## 4H-SiC (P63mc), B on C's site next to Ga on Si's site, 4H polytype, charge -1, spin 1/2, on the hexagonal site of Si and the quasi-cubic site of C, about Cs symmetry, nucleus: Si with 3 C at 1.89 to 1.90 Å and 1 B at 1.91 Å, 1.91 Å from the atom with the most spin, mean of 2 alike
DD-PBE0 on HSE06 geometries results
remark: the isotropic part lacks core polarization
isotropic ²⁹Si hyperfine coupling a: 16.2 MHz
axial ²⁹Si hyperfine coupling b (A∥ = a + 2b): -2.22 MHz